Q: What does DFT-HSE06 give for Ca₆TiO₈ [Fm3̄m, No. 225]?
A: The calculated band gap is 5.2 eV.

Q: What does DFT-r2SCAN give for Pd5Ag2Sb [I4/mmm]?
A: The width of the hyperbolic range of photon energy is 0.00 eV, the chroma C* is 3, the lightness L* is 82, the redness a* is 1, the yellowness b* is 3 and the least plasma energy over polarisations is 4.30 eV.

Q: What does DFT-HSE06 give for Ag₂CdSiTeSe₃ [Cm, No. 8]?
A: The calculated band gap is 1.2 eV.

Q: What does DFT-r2SCAN give for the AgCuHgSnTe₄ (102) surface [I4̄, No. 82]?
A: The surface energy is 0.3 J/m².

Q: What does r2SCAN+rVV10 give for the Pa₃Au₄Zn₂ (001) surface [C2/m, No. 12]?
A: The work function is 3.8 eV.

Task: estimate the DFT-r2SCAN result for ScSbTe₃ [R3m, No. 160].
Answer: calculated Kane energy of the transition across the least direct gap 2.67 eV

Q: What does DFT-r2SCAN give for the half-Heusler TiPdSn (311) surface (remark: may be polar)?
A: The surface energy is 1.7 J/m².

Q: What does DFT-r2SCAN give for CoPd2 [Immm]?
A: The formation energy is 0.0 eV per atom.

Task: estimate the Meep, on r2SCAN result for Ti₆AuIn [Pm3̄, No. 200].
Answer: wire-grid extinction ratio at 365 nm 24.6 dB and wire-grid transmittance at 365 nm 65 %

Task: estimate the AMSET without the carriers' screening of phonons (r2SCAN's bands fitted to HSE06's, with spin-orbit coupling) result for LaGaSe2 [R-3m] (temperature: 600, bands: hse06, carriers: holes, doping: 19).
Answer: mobility of holes at 600 K by AMSET 21 cm²/(V s), mobility of holes at 600 K by AMSET along the second-best axis 20 cm²/(V s), share of polar phonons in the pure crystal's scattering of holes at 600 K 99 %, rate at which polar phonons scatter holes in the pure crystal at 600 K 271.8 per ps, mobility with 10¹⁹ holes per cm³ at 600 K by AMSET 20 cm²/(V s) and conductivity with 10¹⁹ holes per cm³ at 600 K by AMSET 32 S/cm

Task: estimate the r2SCAN+DMFT at 600 K with a fixed double counting result for MnPt6Cu [Fm-3m].
Answer: resistivity's change with a tenth of the assumed scattering rate 69 %

Q: What does DFT-r2SCAN give for Pr₁₂MgNi₆ [Im3̄, No. 204]?
A: The volume is 28 Å³ per atom.

Q: What does Meep, on r2SCAN with the gap of HSE06 give for YAl3N4 [Cm]?
A: The efficiency of a flat lens's zone at 532 nm is 41.3 %.

Q: What does DFT-r2SCAN give for Hf2O [Pnnm]?
A: The density is 13.55 g/cm³, the energy above competing phases is 51 meV/atom, the cohesive energy is 7.07 eV/atom and the states at Fermi level is 0.25 per eV per atom.

Task: estimate the DFT-r2SCAN result for Zr₄NiSb [P4/mcc, No. 124] (non-spin-polarized).
Answer: density 7.25 g/cm³, cohesive energy 5.42 eV/atom and states at Fermi level 0.774 per eV per atom

Task: estimate the AMSET without the carriers' screening of phonons (r2SCAN's bands fitted to HSE06's, with spin-orbit coupling) result for LaSc3Se6 [P21/m].
Answer: share of polar phonons in the pure crystal's scattering of electrons at 600 K 98 %, ratio of the best axis's peak power factor with electrons at 600 K by AMSET to the worst axis's at that doping 28.3, peak power factor with electrons at 600 K by AMSET along the best axis 8.3 μW/(cm K²), conductivity with 10¹⁹ electrons per cm³ at 600 K by AMSET 17 S/cm and mobility with 10¹⁹ electrons per cm³ at 600 K by AMSET 10 cm²/(V s)